Calculated properties

1. CH$_3$CHNCH$_3$* dissociation to CH$_3$CNCH$_3$* + H* on the RhAl(110) surface exposing both Al and Rh: RPBE//rev-vdW-DF2 (remark: not checked against measurements) ΔE of reaction with adsorbates at infinite separation -0.48 eV
2. process e⁻ + Ir(NH$_2$)$_3$ → Ir(NH$_2$)$_2$ + NH$_2$⁻ (dissociative attachment, gas phase): B2GP-PLYP-D3(BJ)//ωB97X-D3(BJ) (remark: not checked against measurements; includes a large, rough spin-orbit shift) thermodynamic threshold (T = 0 K) 2.84 eV
3. the reaction NH3* → NH2* + H* on Mo(110) precovered with 1.7 (CH3)3CN per nm², 1.75 nm² cell: harmonic transition-state theory on optB88-vdW//rev-vdW-DF2 (remark: the same calculation in rev-vdW-DF2 missed its lab check on clean surfaces' barriers; any barrier to entering the layer is left out) log10(reaction probability per collision from the gas) at 300 °C, site blocking by the layer ignored -0.2
4. the aqueous cleavage of the Si-N bond of Si(NH2)-NH at a corner of the cage Si4(NH)6, whose other corners bear H (a cluster model of silicon nitride) by water, 3 further explicit waters, in pure water, an alternative to the lowest path found, direct path with no adduct: LC-ωPBE-D3(BJ)/SMD//B3LYP-D4 (remark: this method missed its lab check; ωB97M-V's Si-N barriers are far below those from measured etch rates) Gibbs free energy of activation ΔG‡ at 25 °C for the greatest climb from the reactants or any previously reached minimum 82.1 kJ/mol
5. gas-phase reaction cyclo[CH(CH2CH3)CH2CH2CH2CH2] → cyclo[CH2CH2CH2CH2CH] + C2H5: optB88-vdW//PBE0-D3(BJ) Δ$_r$H(298 K) 331.8 kJ/mol
6. CH$_2$CHCH on Si-terminated RhSi(011) (MnP prototype, axes b < a < c): rev-vdW-DF2 (remark: this method missed its lab check) formation energy with CH$_4$(g) and H$_2$(g) as reference states 2.56 eV
7. added Pt atom in a-Ta$_{50}$Si$_{20}$N$_{30}$, relaxation started from the biggest holes in the network, averaged over sites: RPBE on r²SCAN geometries (remark: not checked against measurements; a learned potential made the glass; the glass settled further at some sites) E$_{sol}$ (ref. bulk Pt) -0.44 eV
8. (-111)-oriented monoclinic ZrO$_2$ after surface hydroxylation (4.5 × 10¹⁴ OH/cm² in bridging sites), B atom (in B2H6; bonded to 4 H, and to Zr of the surface) of reacted B2H6 (rearranged), surface coverage 0.75 nm⁻²: HSE06 ΔSCF on r²SCAN+rVV10 geometries (remark: not checked against measurements; other products may be lower) B 1s core-level shift (CLS) from the line of B with bonds to 4 H and to B in gas-phase B$_2$H$_6$ -3.37 eV
9. amorphous InGaZnO4 (cooled at 270 K/ps), Ga atom (bonded to 5 O at 1.82 to 2.15 Å), defect-free, quenched sample 6: DFT-r2SCAN (remark: such values missed their lab check; a learned potential made the glass) ⁷¹Ga C_Q -17.4 MHz, η (EFG) 0.61
10. the reaction Ti(N(CH3)2)3(Cp)* → Ti(N(CH3)2)3* + (Cp)* on Si-terminated TiSi(210) (axes b < c < a): optB88-vdW//rev-vdW-DF2 (remark: this method puts whole depositions too far uphill) ΔE of reaction with adsorbates at infinite separation -1.54 eV
11. amorphous oxide with a metal composition of In:Ga:Zn = 4:2:3, Zn atom (bonded to 4 O; 3.08 Å from the defect) at an O vacancy holding two H (charge 0; as two H on metals; the missing O was bonded to 3 In; nearest metals In at 2.0 Å, In at 2.2 Å, In at 2.3 Å, Ga at 3.0 Å and Zn at 3.1 Å): DFT-r2SCAN (remark: such values missed their lab check; a learned potential made the glass) ⁶⁷Zn NQCC (C_Q) 24.2 MHz, η (EFG) 0.35
12. near-interface dangling-bond defect on a Si atom bonded to three C atoms, in SiO$_2$ on the polar (0001)/(000-1) surfaces of 4H-SiC, 0.8 Å into the 4H-SiC from interface 1, the Si face, (0001), of 4H-SiC against SiO2, total charge 0, reaction: Si• + HCl → Si-Cl + H: LC-ωPBE (remark: one path at one site in one model; the released atom ends up bonded, not free; an end point may not be fully relaxed; the reactants have a lower arrangement; not checked against measurements) energy of the reaction-path starting point relative to the neutral dangling bond and HCl at infinite separation 0.78 eV
13. an O vacancy near the interface of amorphous Al2O3 on amorphous InGaZnO4, 1.6 Å into the amorphous InGaZnO4 from interface 2, total charge +1, reaction: H in the O vacancy → the vacancy + H on a nearby anion: HISS + transition-state theory with a kT/h prefactor (remark: one path at one site in one model; the products have a lower arrangement; not checked against measurements) log10 k$_r$ (s⁻¹, ZPE-corrected, T = 125 °C) 1.8, log10 k$_r$ (s⁻¹, ZPE-corrected, T = 400 °C) 6.6
14. reaction iPr-amd* → CH3CH(CH2)NC(CH3)NCH(CH3)CH3* + H* on Al-terminated θ-CuAl2(001), iPr-amd: N,N'-diisopropylacetamidinate: rev-vdW-DF2 C-H bond length in the transition state (breaking bond) 1.56 angstrom, magnitude of the TS imaginary frequency with the slab atoms held fixed 1238 cm^-1, net QTAIM charge on the adsorbate in the transition state -1.97 e, zero-point vibrational energy correction to the forward reaction barrier -0.19 eV
15. bare Si(001)-2×1 surface, reaction GeH4(g) → GeH3* + H* (dissociative adsorption; GeH3 goes to the Si atom and H to the As atom) at the two atoms of one dimer (bare Si and bare As), surface cell area 2.36 nm²: r²SCAN+rVV10 (remark: not checked against measurements; other bonds change too; the product isn't quite the equation's) reaction energy with the separated reactants as the zero of energy, to the product 0.18 eV
16. BN [F-43m], In on B's site, neutral: HSE06 (partly with r²SCAN force constants) + T-matrix and Boltzmann transport (remark: the same calculation in r2SCAN missed its lab check; from a small supercell, whose images affect the defect strongly) defect concentration n$_d$ that lowers κ$_L$ by 10% at 300 K 2.5e+18 cm^-3, defect concentration n$_d$ that lowers κ$_L$ by 50% at 300 K 4.6e+19 cm^-3
17. (Zn, Hf)-codoped w-Al$_{0.75}$Sc$_{0.25}$N with Zn on 2.08% and Hf on 2.08% of cation sites, stress-free, Al$_{34}$Sc$_{12}$HfZnN$_{48}$ SQS supercell, one configuration: DFT (LDA) (remark: the same calculation in HSE06 missed its lab check) calculated band gap (counting any defect levels) 3.2 eV
18. clean RuAl(110) surface, C atom (in C12H13Ru; bonded to H and 2 C, and to 2 Ru of the surface) of reacted (benzene)(1,3-cyclohexadiene)ruthenium (split into C12H13Ru (on Al and Ru) and H (on Ru)), surface coverage 1.00 nm⁻²: r²SCAN ΔSCF on r²SCAN+rVV10 geometries (remark: its lab check passed, but had no case like this; other products may be lower) Fermi-referenced C 1s XPS binding energy calibrated to a single measured peak 284.71 eV
19. a-Si$_3$N$_4$ with 4.3 NH$_2$/nm² and 4.3 NH/nm², tetrakis(dimethylamido)hafnium adsorbed on a full inhibitor layer of butanoic acid (bound by nPrCOOH + NH2* → C4H7O2* + NH3; 4.3 per nm²), 1.16 nm² surface unit cell: transition-state theory on ωB97M-V//r²SCAN+rVV10 (remark: not checked against measurements; one patch of a glass that a learned potential made; the slab has a lower form; with estimated vibrations) log10 of the rate coefficient for molecular desorption in s⁻¹ at 150 °C 10.7, log10 of the rate coefficient for molecular desorption in s⁻¹ at 250 °C 12.4
20. 4H-SiC, substitutional Be impurity at the C site, C(k) site, total magnetization 3 μ_B (q = +1) and 2 μ_B (q = 0): DFT-HSE06 (remark: one charge is never the lowest (negative U); the same atoms are lower as another defect; the spin is unsure; such energies were too low in their lab check) E$_{em}$^vert (e⁻ capture, initial q = +1) 1.56 eV, vertical optical ionization energy, electron to the conduction band, initial charge state 0 2.48 eV, vertical photoluminescence energy for hole capture at charge 0 0.67 eV, vertical photoionization energy for hole emission from charge state +1 1.58 eV
21. Hf(OiPr)4 adsorbed on amorphous HfO2 with 6.7 OH per nm², coverage 0.42 per nm², intact: HSE06-D3//r²SCAN+rVV10 (remark: not checked against measurements; one small patch, and a learned potential made the glass; counts from the monomer, though the vapour can be largely dimers) adsorption energy E$_{ads}$ (negative = exothermic) -3.48 eV
22. OH-terminated amorphous SiO$_2$ (4.1 OH nm⁻²), NH3 adsorbed on a full inhibitor layer of acetic acid (bound by AcOH + OH* → C2H3O2* + H2O; 3.4 per nm²), 1.45 nm² surface unit cell: transition-state theory on HSE06-D3(BJ)//r²SCAN+rVV10 (remark: r2SCAN+rVV10 missed its lab check on layers' densities and losses; one patch of a glass that a learned potential made; the slab has a lower form) Arrhenius parameter E$_a$ of molecular desorption at 250 °C 0.39 eV, log10 of the rate coefficient for molecular desorption in s⁻¹ at 150 °C 10.9, log10 of the rate coefficient for molecular desorption in s⁻¹ at 250 °C 11.8, log10 of the rate coefficient for molecular desorption in s⁻¹ at 350 °C 12.4, log10 of the rate coefficient for molecular desorption in s⁻¹ at 450 °C 12.8
23. conversion of aqueous [Al(C$_2$H$_3$O$_2$)(H$_2$O)$_5$]²⁺ to [Al(C$_2$H$_3$O$_2$)$_2$(H$_2$O)$_4$]⁺ by uptake of C$_2$H$_3$O$_2$⁻ and loss of H$_2$O, ligand, in any protonation state: acetate: LC-ωPBE-D3(BJ)/SMD//B3LYP-D4 with no outer waters (remark: the same calculation in ωB97M-V/SMD missed its lab check; the method's mean absolute error on like measurements is 8.8 log units) log10 of the stability constant at 25 °C 10.6
24. gas-phase reaction MoOF3 + H2 → Mo(O)HF2 + HF: ωB97M-V//PBE0-D3(BJ) (remark: not checked against measurements) single-step enthalpy of the transition state relative to separated reactants at 298 K 92.6 kJ/mol, single-step Gibbs energy of the transition state relative to separated reactants at 298 K and 1 bar 131 kJ/mol, single-step Gibbs energy of the transition state relative to separated reactants at 500 K and 1 bar 157 kJ/mol, single-step Gibbs energy of the transition state relative to separated reactants at 700 K and 1 bar 183 kJ/mol